{"compound": "ZrB2", "space_group": "P6/mmm", "system": "interstitial F, most stable site, F next to 3 Zr and 8 B", "method": "r2SCAN", "F Bader charge [e]": -0.86, "Bader atomic volume of fluorine [Å³]": 7.0}
{"compound": "reaction Ni(PF3)4(g) + 1/2 [AlI3]2(g) + 3/2 H2(g) → NiAl(s) + 4 PF3(g) + 3 HI(g)", "method": "rev-vdW-DF2", "remark": "this method missed its lab check, putting depositions too far uphill", "reaction free energy at 200 °C with each gas at 1 bar [eV]": 0.43, "reaction free energy at 300 °C with each gas at 1 bar [eV]": -0.20, "reaction free energy at 400 °C with each gas at 1 bar [eV]": -0.82}
{"compound": "Be-Hf codoped zincblende AlN with 8.33% and 8.33% of the cations replaced, respectively", "system": "zero stress, one Al40Be4Hf4N48 special quasirandom structure (SQS)", "method": "r2SCAN+rVV10", "remark": "not checked against measurements", "relative energy with respect to the wurtzite phase [meV per formula unit]": 43.9}
{"compound": "zincblende GaAs", "system": "point defect Ta_i, charge +2, spin 3/2, about Td symmetry, nucleus: As with 4 Ga at 2.45 to 2.46 Å, 6.34 Å from the atom with the most spin, mean of 24 alike", "method": "PBEsol on HSE06 geometries", "remark": "the isotropic part lacks core polarization; in a test radical the isotropic part was over 25% off the all-electron value", "⁷⁵As isotropic hfcc [MHz]": 2.58, "axial hyperfine interaction parameter b for ⁷⁵As (where A∥ = a + 2b) [MHz]": 0.46}
{"compound": "Ge on Si's site near the interface of HfO2/SiO2 on Si(001)", "system": "1.2 Å into the amorphous SiO2 from interface 2, the first interface of SiO2 with HfO2, at a site bonded to 4 O", "method": "HISS", "remark": "one site in one model; shallow levels aren't counted; includes a wider rearrangement of the stack", "most stable defect charge state with the Fermi energy at the top of the silicon valence band [e]": 0.00, "defect charge state with the Fermi level at the Si conduction band edge [e]": -2}
{"compound": "MgO", "space_group": "Fm-3m", "system": "Co_i diffusion, path: the lowest for long-range travel, charge +1", "method": "HSE06", "remark": "a rival form or path lies close; the supercell may bias an open shell's anisotropy; not checked against measurements", "minimum ∂Em/∂ε_biax over orientations, (001) plane, tensile strain positive [meV/%]": -227, "strain derivative of the migration barrier for biaxial strain in the (001) plane (tensile positive), maximum over orientations [meV/%]": 101, "min. dE_m/dε over orientations (uniaxial stress ∥ [110], tensile ε > 0) [meV/%]": -147, "max. dE_m/dε over orientations (uniaxial stress ∥ [110], tensile ε > 0) [meV/%]": 72}
{"compound": "oxidation of the Ge–Si bond in GeH(SiH3)2-SiH3 (a cluster model of SiGe) by aqueous H2O2 in the presence of HCl", "system": "3 extra explicit H2O, preassociated etchant at 1 mol/L, concerted oxidation", "method": "LC-ωPBE-D3(BJ)/SMD//B3LYP-D4", "remark": "this method missed its lab check", "ΔG(separated reactants → reactant complex) at 25 °C [kJ/mol]": 28.8, "ΔG‡ relative to separated reactants for Ge-O bond formation, Si-O bond formation, Ge-Si bond breaking, O-O bond breaking and 2 H transfers, 25 °C [kJ/mol]": 159.2, "product-complex free energy at 25 °C, referenced to the free reactants [kJ/mol]": -412.3}
{"compound": "scandium at the Σ9 (221)[1-10] symmetric tilt grain boundary in bcc molybdenum", "system": "solute swapped for a Mo atom 3.2 Å from the plane of the boundary, one per 0.89 nm² of boundary area", "method": "r2SCAN", "remark": "this method missed its lab check", "solute binding energy relative to a substitutional site in bulk Mo, negative if bound [eV]": -0.01}
{"compound": "bare Rh(111)", "system": "band of the rock of NH2 bonded to N and Rh (mixed with the twist of NH2 bonded to N and Rh; bend of NH bonded to N and two Rh; one mode per cell) at the reacting site after the step N2H4 → NHNH2* + H* (N2H4 dissociates at a bond to H), 1.0 nm² cell", "method": "PBEsol", "remark": "such values missed their lab check in r2SCAN+rVV10; the product may have lower forms", "harmonic vibrational frequency [cm-1]": 609}
{"compound": "N on O's site with added H near the interface of amorphous Al2O3 on β-Ga2O3(-201)", "system": "1.1 Å into the β-Ga2O3 from interface 1", "method": "HISS", "remark": "one site in one model; not checked against measurements", "hydrogen binding energy (positive when bound, relative to the free atom) for a charge-conserving reaction at q = 0 [eV]": 4.25, "binding energy (positive if bound) relative to a free H atom (Fermi level at mid-gap of β-Ga2O3) [eV]": 4.25, "binding energy (positive if bound) relative to a free H atom (Fermi level at the CBM of β-Ga2O3) [eV]": 2.62}
{"compound": "Al(CH3)2Cl* → Al(CH3)2* + Cl* on I-precovered, Al-terminated Al3Ti(110) (6.4 I/nm²)", "system": "in-plane cell area 1.4 nm²", "method": "harmonic transition-state theory on RPBE//rev-vdW-DF2", "remark": "the surface itself rearranges; the layer rearranges into a lower form than its reference; an adsorbed state may be short-lived; the layer has a lower arrangement that the search missed; the saddle has no imaginary mode on a rigid slab; counts from the reactant's rearranged layer; the top may be too high, as its layer is in a higher form than the reactant's; may be too fast, as any rise to the separated fragments isn't counted; the reactant is unbound in this method, so this means little", "log10 k_fwd (s⁻¹) at 200 °C": 2.1, "log10 k_fwd (s⁻¹) at 300 °C": 3.8, "log10 k_fwd (s⁻¹) at 400 °C": 5.0}
{"compound": "protolytic elimination of HCl from Ru(NH2)Cl3 + NH3 to form Ru(NH2)2Cl2 in the gas phase", "method": "ωB97X-D3(BJ)", "Ru-N bond length in the first product (bond formed by the reaction) [Å]": 1.82, "Mayer's bond order for the new ruthenium-nitrogen bond in the first-listed product": 1.22, "q_Ru (Hirshfeld, product 1) [e]": 0.57, "new H–Cl bond length in the second product [Å]": 1.28, "H-Cl Mayer BO (bond formed, product 2)": 0.99}
{"compound": "Si2Cl6 adsorbed on Co/Si-terminated CoSi(100) precovered with 1.9 ethylcyclopentadienyl groups per square nanometre", "system": "in-plane cell area 1.56 nm²", "method": "optB88-vdW//rev-vdW-DF2", "remark": "the same calculation in rev-vdW-DF2 missed its lab check on clean surfaces", "adsorption energy E_ads (negative = bound) [eV]": -1.68}
{"compound": "Si3N4 on the polar faces of Al0.25Ga0.75N", "system": "Ga atom (bonded to 4 N at 1.84 to 1.97 Å; 1.8 Å from the defect's centre; 1.5 Å into the Al0.25Ga0.75N from the interface at the N face (000-1) of Al0.25Ga0.75N) at an N dangling bond (backed by three Ga) (charge -1; 1.0 Å into the Al0.25Ga0.75N from the interface at the N face (000-1) of Al0.25Ga0.75N) in a stack", "method": "HSE06 ΔSCF", "remark": "atoms' shifts narrowly missed their lab check; one small model of the interface", "Ga 2p core-level shift (CLS) from the mean binding energy inside the Al0.25Ga0.75N in the absence of the defect [eV]": -0.57}
{"compound": "one H2O molecule on free-standing graphene with a four-atom hole (one C and its three neighbours)", "method": "HSE06-D3(BJ) on r2SCAN+rVV10 geometries", "remark": "r2SCAN+rVV10 missed its lab check on the few such cases measured; assumes that the spin changes freely; partly strain, at r2SCAN+rVV10's lattice constant", "energy barrier Eb for crossing the membrane from the physisorption well [eV]": 3.03}
{"compound": "Si2CN4", "space_group": "Aea2", "system": "point defect Cl_i", "method": "HSE06", "remark": "this charge state isn't settled", "nearest-neighbour distance dNN of Cl (neighbour: C), charge -3 [Å]": 1.87}
{"compound": "adsorbed CHCC → adsorbed CCC + adsorbed H on η2-CuAl(001) with Al/Cu termination, lattice axes labelled so that b < c < a", "method": "r2SCAN+rVV10//rev-vdW-DF2", "remark": "the same calculation in rev-vdW-DF2 missed its lab check", "reaction barrier measured from the adsorbed reactant [eV]": 2.34}
{"compound": "Ni(111)/w-Al0.86Sc0.14N(0001)/Ni(111) capacitor in short circuit", "system": "film: 8 cation layers, single domain, alloy ordering: zigzag minority-cation chains, electrodes: FCC Ni strained to film, interfaces: abrupt", "method": "LDA on r2SCAN+rVV10 geometries", "remark": "the same calculation in HSE06 missed its lab check", "n-type Schottky barrier with polarisation pointing away from the interface [eV]": 1.70, "electron Schottky barrier height with polarization pointing toward the interface [eV]": 1.93, "Schottky barrier for holes ΦBp (P away from the contact) [eV]": 1.66, "p-type SBH (polarization into the interface) [eV]": 1.43}
{"compound": "initially clean (100) surface of ZrN after 2.4 N per nm² have each been replaced by 3 F", "system": "surface area of 0.84 nm² per cell", "method": "r2SCAN+rVV10", "mean QTAIM (Bader) atomic charge in the starting surface, surface Zr subsequently bonded to 1 added F [e]": 1.99, "mean Bader charge of surface Zr bonded to 1 added F, after modification [e]": 2.09, "avg. Zr-N back bond length, surface before modification, intact bonds, surface Zr with 1 added F [Å]": 2.264, "mean bond distance from surface Zr carrying 1 added F to its back-bonded N neighbours, intact bonds, after modification [Å]": 2.279}
{"compound": "Pd2Al3", "space_group": "P-3m1", "system": "Strukturbericht D513", "method": "r2SCAN", "Al Bader charge (5 Pd, 6 Al coordination) [e]": 1.72, "Pd Bader charge (8 Al, 3 Pd coordination) [e]": -2.61, "Al Bader charge (6 Pd, 6 Al coordination) [e]": 1.78}
{"compound": "a-InGaZnO (In:Ga:Zn = 1:1:4)", "system": "O atom (bonded to 1 In, 1 Ga and 1 Zn; 2.65 Å from the defect) at interstitial H (charge +1; as a hydroxyl; nearest metals Zn at 2.3 Å, Ga at 2.6 Å, Ga at 2.7 Å, In at 2.9 Å and Zn at 2.9 Å)", "method": "LAK on r2SCAN geometries", "remark": "such values missed their lab check; a learned potential made the glass", "oxygen-17 quadrupolar coupling C_Q [MHz]": 4.31}
{"compound": "near-interfacial V_Si center in a Si2N2O-on-Si(001) stack", "system": "z = 3.5 Å into Si, with z = 0 at interface 1", "method": "HISS", "remark": "one site in one model; shallow levels aren't counted; a nearby site is lower; a lower state of another sort isn't counted; a broken-symmetry spin state", "most stable defect charge state with the Fermi energy at the top of the silicon valence band [e]": 1, "defect charge state with the Fermi level at the Si conduction band edge [e]": -1}
{"compound": "intermediate in the gas-phase ligand-exchange reaction Ta(CH3)2Br3 + Al(CH3)3 → Ta(CH3)3Br2 + Al(CH3)2Br", "system": "singlet state, after bond formation but before bond cleavage", "method": "r2SCAN-D4//ωB97X-D3(BJ)", "remark": "not checked against measurements", "enthalpy relative to the separated reactants at 298 K [kJ/mol]": -25.9}
{"compound": "a-InZnO (In:Zn = 2:1)", "system": "O atom (bonded to 5 In; to 4 In without the defect; 2.58 Å from the defect) at interstitial H (charge -1; as H on metal; nearest metals In at 2.0 Å, In at 2.1 Å, In at 2.8 Å, In at 3.0 Å and Zn at 3.0 Å)", "method": "HSE06 on r2SCAN geometries", "remark": "such values missed their lab check; a learned potential made the glass; usually not the lowest form at this charge; includes a lasting rearrangement of the glass", "oxygen-17 quadrupolar coupling C_Q [MHz]": 1.06}